Q: What does r2SCAN give for tetragonal praseodymium rhodium boride (PrRh₄B₄) in P4₂/nmc, no. 137?
A: The electron occupation of the 5d subshell per praseodymium atom is 2.1, the centroid of the occupied Pr 5d PDOS (EF = 0) is -3.54 eV, the electron occupation of the 4d subshell per rhodium atom is 8.1, the centroid of the occupied Rh 4d PDOS (EF = 0) is -3.43 eV, the electron occupation of the 2p subshell per boron atom is 2.4 and the centroid of the occupied B 2p PDOS (EF = 0) is -4.52 eV.